scalar-relativistic Hartree-Fock gives an isolated system of one neutral carbon atom and one neutral silicon atom (lowest electronic state found, relative to the separate atoms) (remark: not checked against measurements) a pair potential V(r) at r = 0.3 Å of 923.8 eV, a pair potential V(r) at r = 0.35 Å of 644.4 eV, a pair potential V(r) at r = 0.4 Å of 458.0 eV, a pair potential V(r) at r = 0.45 Å of 332.0 eV, a pair potential V(r) at r = 0.5 Å of 245.5 eV and a pair potential V(r) at r = 0.6 Å of 142.6 eV.
scalar-relativistic PBE0 predicts that an isolated system of one neutral cobalt atom and one neutral cadmium atom (lowest electronic state found, relative to the separate atoms) (remark: not checked against measurements) has a pair potential V(r) at r = 1.3 Å of 40.45 eV, a pair potential V(r) at r = 1.4 Å of 26.80 eV, a pair potential V(r) at r = 1.5 Å of 17.53 eV, a pair potential V(r) at r = 1.6 Å of 11.35 eV, a pair potential V(r) at r = 1.8 Å of 4.513 eV and a pair potential V(r) at r = 2 Å of 1.534 eV.
scalar-relativistic r²SCAN predicts that an isolated system of one neutral magnesium atom and one neutral hafnium atom (lowest electronic state found, relative to the separate atoms) (remark: not checked against measurements) has a pair potential V(r) at r = 0.25 Å of 8232.0 eV, a pair potential V(r) at r = 0.3 Å of 5236.5 eV, a pair potential V(r) at r = 0.35 Å of 3473.3 eV, a pair potential V(r) at r = 0.4 Å of 2404.0 eV, a pair potential V(r) at r = 0.45 Å of 1716.8 eV and a pair potential V(r) at r = 0.5 Å of 1248.0 eV.
scalar-relativistic LDA gives an isolated system of one neutral phosphorus atom and one neutral rhodium atom (lowest electronic state found, relative to the separate atoms) (remark: not checked against measurements) a pair potential V(r) at r = 0.2 Å of 11974.2 eV, a pair potential V(r) at r = 0.25 Å of 7336.6 eV, a pair potential V(r) at r = 0.3 Å of 4834.2 eV, a pair potential V(r) at r = 0.35 Å of 3364.6 eV, a pair potential V(r) at r = 0.4 Å of 2374.4 eV and a pair potential V(r) at r = 0.45 Å of 1693.8 eV.
scalar-relativistic MP2 gives an isolated system of one neutral rubidium atom and one neutral barium atom (lowest electronic state found, relative to the separate atoms) (remark: not checked against measurements) a pair potential V(r) at r = 2.8 Å of 2.071 eV, a pair potential V(r) at r = 3 Å of 1.575 eV, a pair potential V(r) at r = 3.25 Å of 1.093 eV, a pair potential V(r) at r = 3.5 Å of 0.655 eV, a pair potential V(r) at r = 3.75 Å of 0.353 eV and a pair potential V(r) at r = 4 Å of 0.175 eV.
scalar-relativistic Hartree-Fock gives an isolated system of one neutral gallium atom and one neutral palladium atom (lowest electronic state found, relative to the separate atoms) (remark: not checked against measurements) a pair potential V(r) at r = 1.3 Å of 39.14 eV, a pair potential V(r) at r = 1.4 Å of 24.03 eV, a pair potential V(r) at r = 1.5 Å of 14.55 eV, a pair potential V(r) at r = 1.6 Å of 8.580 eV, a pair potential V(r) at r = 1.8 Å of 2.446 eV and a pair potential V(r) at r = 2 Å of 0.078 eV.
scalar-relativistic CCSD(T) predicts that an isolated system of one neutral neon atom and one neutral rhodium atom (lowest electronic state found, relative to the separate atoms) (remark: not checked against measurements; less sure, as one determinant describes the pair poorly) has a pair potential V(r) at r = 0.9 Å of 110.5 eV, a pair potential V(r) at r = 1.6 Å of 4.762 eV and a pair potential V(r) at r = 1.8 Å of 2.134 eV.
scalar-relativistic MP2 gives an isolated pair of neutral Ar and Kr atoms (lowest electronic state found, relative to the separate atoms) (remark: the same calculation in r2SCAN missed its lab check on noble gases' repulsion below 80 eV) a pair potential V(r) at r = 1.5 Å of 27.52 eV, a pair potential V(r) at r = 1.6 Å of 20.71 eV, a pair potential V(r) at r = 1.8 Å of 11.52 eV, a pair potential V(r) at r = 2 Å of 6.214 eV, a pair potential V(r) at r = 2.2 Å of 3.248 eV and a pair potential V(r) at r = 2.4 Å of 1.643 eV.
scalar-relativistic LDA gives an isolated system of one neutral carbon atom and one neutral iridium atom (lowest electronic state found, relative to the separate atoms) (remark: not checked against measurements; lacks spin-orbit coupling, which matters here) a pair potential V(r) at r = 1.4 Å of -6.805 eV.
scalar-relativistic ωB97M-V gives an isolated system of one neutral yttrium atom and one neutral zirconium atom (lowest electronic state found, relative to the separate atoms) (remark: not checked against measurements) a pair potential V(r) at r = 0.7 Å of 772.7 eV, a pair potential V(r) at r = 0.8 Å of 487.1 eV, a pair potential V(r) at r = 0.9 Å of 312.5 eV, a pair potential V(r) at r = 1 Å of 202.3 eV, a pair potential V(r) at r = 1.1 Å of 131.7 eV and a pair potential V(r) at r = 1.2 Å of 85.61 eV.
scalar-relativistic PBE0 predicts that an isolated system of one neutral selenium atom and one neutral rubidium atom (lowest electronic state found, relative to the separate atoms) (remark: not checked against measurements) has a pair potential V(r) at r = 0.3 Å of 8075.4 eV, a pair potential V(r) at r = 0.35 Å of 5455.9 eV, a pair potential V(r) at r = 0.4 Å of 3793.6 eV, a pair potential V(r) at r = 0.45 Å of 2708.4 eV, a pair potential V(r) at r = 0.5 Å of 2003.8 eV and a pair potential V(r) at r = 0.6 Å of 1114.2 eV.
scalar-relativistic Hartree-Fock predicts that an isolated system of one neutral cobalt atom and one neutral yttrium atom (lowest electronic state found, relative to the separate atoms) (remark: not checked against measurements) has a pair potential V(r) at r = 0.25 Å of 10711.4 eV, a pair potential V(r) at r = 0.3 Å of 7023.5 eV, a pair potential V(r) at r = 0.35 Å of 4662.0 eV, a pair potential V(r) at r = 0.4 Å of 3242.4 eV, a pair potential V(r) at r = 0.45 Å of 2330.6 eV and a pair potential V(r) at r = 0.5 Å of 1698.6 eV.
scalar-relativistic PBE0 gives an isolated system of one neutral lithium atom and one neutral iodine atom (lowest electronic state found, relative to the separate atoms) (remark: not checked against measurements) a pair potential V(r) at r = 0.8 Å of 88.31 eV, a pair potential V(r) at r = 0.9 Å of 57.53 eV, a pair potential V(r) at r = 1 Å of 38.79 eV, a pair potential V(r) at r = 1.1 Å of 26.72 eV, a pair potential V(r) at r = 1.2 Å of 18.34 eV and a pair potential V(r) at r = 1.3 Å of 12.19 eV.
scalar-relativistic ωB97M-V gives an isolated system of one neutral magnesium atom and one neutral yttrium atom (lowest electronic state found, relative to the separate atoms) (remark: not checked against measurements) a pair potential V(r) at r = 1.8 Å of 7.152 eV, a pair potential V(r) at r = 2 Å of 4.159 eV, a pair potential V(r) at r = 2.2 Å of 2.421 eV, a pair potential V(r) at r = 2.4 Å of 1.423 eV, a pair potential V(r) at r = 2.6 Å of 0.836 eV and a pair potential V(r) at r = 2.8 Å of 0.365 eV.
scalar-relativistic CCSD(T) predicts that an isolated system of one neutral lithium atom and one neutral rhodium atom (lowest electronic state found, relative to the separate atoms) (remark: not checked against measurements) has a pair potential V(r) at r = 0.1 Å of 9136.4 eV, a pair potential V(r) at r = 0.125 Å of 6291.4 eV, a pair potential V(r) at r = 0.15 Å of 4553.0 eV, a pair potential V(r) at r = 0.2 Å of 2671.5 eV, a pair potential V(r) at r = 0.25 Å of 1733.6 eV and a pair potential V(r) at r = 0.3 Å of 1173.3 eV.
scalar-relativistic LDA predicts that an isolated pair of neutral N and Hg atoms (lowest electronic state found, relative to the separate atoms) (remark: not checked against measurements) has a pair potential V(r) at r = 0.5 Å of 878.1 eV, a pair potential V(r) at r = 0.6 Å of 485.4 eV, a pair potential V(r) at r = 0.7 Å of 276.0 eV, a pair potential V(r) at r = 0.8 Å of 162.2 eV, a pair potential V(r) at r = 0.9 Å of 97.81 eV and a pair potential V(r) at r = 1 Å of 59.67 eV.
scalar-relativistic r²SCAN gives an isolated pair of neutral Al and Ru atoms (lowest electronic state found, relative to the separate atoms) (remark: not checked against measurements) a pair potential V(r) at r = 0.2 Å of 10432.0 eV, a pair potential V(r) at r = 0.25 Å of 6392.9 eV, a pair potential V(r) at r = 0.3 Å of 4180.6 eV, a pair potential V(r) at r = 0.35 Å of 2895.2 eV, a pair potential V(r) at r = 0.4 Å of 2082.9 eV and a pair potential V(r) at r = 0.45 Å of 1501.6 eV.
scalar-relativistic ωB97M-V gives an isolated pair of neutral Be and Os atoms (lowest electronic state found, relative to the separate atoms) (remark: not checked against measurements) a pair potential V(r) at r = 0.45 Å of 662.3 eV, a pair potential V(r) at r = 0.5 Å of 482.7 eV and a pair potential V(r) at r = 0.6 Å of 270.8 eV.
scalar-relativistic r²SCAN predicts that an isolated system of one neutral gallium atom and one neutral hafnium atom (lowest electronic state found, relative to the separate atoms) (remark: not checked against measurements; lacks spin-orbit coupling, which matters here) has a pair potential V(r) at r = 1.6 Å of 11.47 eV, a pair potential V(r) at r = 1.8 Å of 4.233 eV, a pair potential V(r) at r = 2 Å of 0.911 eV, a pair potential V(r) at r = 2.2 Å of -0.717 eV and a pair potential V(r) at r = 2.4 Å of -1.504 eV.
scalar-relativistic r²SCAN gives an isolated neutral N–N atom pair (lowest electronic state found, relative to the separate atoms) (remark: not checked against measurements) a pair potential V(r) at r = 0.25 Å of 760.9 eV, a pair potential V(r) at r = 0.3 Å of 519.4 eV, a pair potential V(r) at r = 0.35 Å of 374.2 eV, a pair potential V(r) at r = 0.4 Å of 273.9 eV, a pair potential V(r) at r = 0.45 Å of 197.1 eV and a pair potential V(r) at r = 0.5 Å of 138.5 eV.
scalar-relativistic MP2 gives an isolated system of one neutral argon atom and one neutral tungsten atom (lowest electronic state found, relative to the separate atoms) (remark: not checked against measurements; lacks spin-orbit coupling, which matters here) a pair potential V(r) at r = 1 Å of 140.6 eV, a pair potential V(r) at r = 1.1 Å of 91.24 eV, a pair potential V(r) at r = 1.2 Å of 60.58 eV, a pair potential V(r) at r = 1.3 Å of 40.88 eV, a pair potential V(r) at r = 1.4 Å of 27.34 eV and a pair potential V(r) at r = 1.5 Å of 18.28 eV.
scalar-relativistic PBE0 predicts that an isolated system of one neutral vanadium atom and one neutral palladium atom (lowest electronic state found, relative to the separate atoms) (remark: not checked against measurements) has a pair potential V(r) at r = 1.2 Å of 41.70 eV, a pair potential V(r) at r = 1.3 Å of 24.67 eV, a pair potential V(r) at r = 1.4 Å of 14.23 eV, a pair potential V(r) at r = 1.5 Å of 7.907 eV, a pair potential V(r) at r = 1.6 Å of 4.105 eV and a pair potential V(r) at r = 1.8 Å of 0.061 eV.
scalar-relativistic MP2 gives an isolated pair of neutral Li and Sb atoms (lowest electronic state found, relative to the separate atoms) (remark: not checked against measurements) a pair potential V(r) at r = 0.35 Å of 893.4 eV, a pair potential V(r) at r = 0.4 Å of 636.7 eV, a pair potential V(r) at r = 0.45 Å of 469.9 eV, a pair potential V(r) at r = 0.5 Å of 357.3 eV, a pair potential V(r) at r = 0.6 Å of 217.2 eV and a pair potential V(r) at r = 0.7 Å of 134.0 eV.
scalar-relativistic CCSD(T) predicts that an isolated pair of neutral He and O atoms (lowest electronic state found, relative to the separate atoms) (remark: not checked against measurements) has a pair potential V(r) at r = 0.6 Å of 17.56 eV, a pair potential V(r) at r = 0.7 Å of 9.043 eV, a pair potential V(r) at r = 0.8 Å of 5.287 eV, a pair potential V(r) at r = 0.9 Å of 3.666 eV, a pair potential V(r) at r = 1 Å of 2.975 eV and a pair potential V(r) at r = 1.1 Å of 2.685 eV.